First-principles data

unsupported (100) thin film of brookite-phase TiO2 with 6 cation layers, indexed on a 9.2 × 5.4 × 5.1 Å cell, with 4 H2O taken up on each face per 28 Å² cell / r2SCAN+rVV10 (remark: not checked against measurements; these methods wrongly put other TiO2 phases below rutile) / total energy minus the energies of bulk rutile (P42/mnm) and isolated H2O at 0 K -317.1 meV per cation / parent-crystal energy referenced to the bulk P42/mnm rutile phase -15.8 meV per cation